Calculated properties

With PBE0-D3(BJ), we obtain for gaseous TiCl4(PH3) a shortest Ti-Cl distance (centre to ligand) of 2.192 Å, a longest Ti-Cl distance (centre to ligand) of 2.206 Å, a Ti-P distance (centre to ligand) of 2.692 Å, an intrinsic atomic orbital charge on the central Ti of 1.14 e and a Bader charge on the central Ti of 2.07 e.

Calculations on gaseous TiCl3(O2CH) with PBE0-D3(BJ) yield a shortest Ti-Cl distance (centre to ligand) of 2.169 Å, a longest Ti-Cl distance (centre to ligand) of 2.183 Å, a shortest Ti-O distance (centre to ligand) of 2.014 Å, a longest Ti-O distance (centre to ligand) of 2.129 Å, an intrinsic atomic orbital charge on the central Ti of 1.30 e and a Bader charge on the central Ti of 2.16 e.

With ωB97X-D3(BJ), we obtain for gaseous TiCl4(CO)⁻ (doublet, anion of: carbonyltetrachlorotitanium) a shortest Ti-Cl distance (center to ligand) of 2.299 Å, a longest Ti-Cl distance (center to ligand) of 2.311 Å, a Ti-C distance of 2.359 Å, a smallest C-Ti-Cl angle of 78 degrees, a largest C-Ti-Cl angle of 175 degrees and a smallest Cl-Ti-Cl angle of 97 degrees.

Calculations on gaseous TiCl3(NEtMe) (name: trichloro(ethylmethylamido)titanium) with ωB97X-D3(BJ) yield a shortest Ti-Cl distance (center to ligand) of 2.185 Å, a longest Ti-Cl distance (center to ligand) of 2.205 Å, a Ti-N distance of 1.809 Å, a smallest Cl-Ti-Cl angle of 110 degrees, a largest Cl-Ti-Cl angle of 112 degrees and a smallest Cl-Ti-N angle of 107 degrees.

Calculations on gaseous TiCl3(OMe)⁻ (doublet, anion of: trichloro(methoxo)titanium) with ωB97X-D3(BJ) yield a shortest Ti-Cl distance (center to ligand) of 2.308 Å, a longest Ti-Cl distance (center to ligand) of 2.323 Å, a Ti-O distance of 1.825 Å, a smallest Cl-Ti-Cl angle of 108 degrees, a largest Cl-Ti-Cl angle of 111 degrees and a smallest Cl-Ti-O angle of 104 degrees.

With ωB97X-D3(BJ), we obtain for gaseous TiCl3(NH3) (name: amminetrichlorotitanium) a shortest Ti-Cl distance (center to ligand) of 2.225 Å, a longest Ti-Cl distance (center to ligand) of 2.241 Å, a Ti-N distance of 2.164 Å, a smallest Cl-Ti-Cl angle of 112 degrees, a largest Cl-Ti-Cl angle of 124 degrees and a smallest Cl-Ti-N angle of 96 degrees.

With ωB97X-D3(BJ), we obtain for gaseous TiCl4(NH3)⁻ (doublet, anion of: amminetetrachlorotitanium) a shortest Ti-Cl distance (center to ligand) of 2.320 Å, a longest Ti-Cl distance (center to ligand) of 2.333 Å, a Ti-N distance of 2.278 Å, a smallest Cl-Ti-Cl angle of 96 degrees, a largest Cl-Ti-Cl angle of 121 degrees and a smallest Cl-Ti-N angle of 81 degrees.

With PBE0-D3(BJ), we obtain for gaseous TiCl4(OH2) a shortest Ti-Cl distance (centre to ligand) of 2.179 Å, a longest Ti-Cl distance (centre to ligand) of 2.218 Å, a Ti-O distance (centre to ligand) of 2.288 Å, an intrinsic atomic orbital charge on the central Ti of 1.22 e and a Bader charge on the central Ti of 2.12 e.